{"compound": "gaseous In(OH)(Me-amd)2⁻", "system": "doublet, rearranged, anion of: bis(N,N'-dimethylacetamidinato)(hydroxo)indium", "method": "ωB97X-D3(BJ)", "Hirshfeld atomic charge of In [e]": 0.38, "Hirshfeld Nα − Nβ for the In atom": 0.70}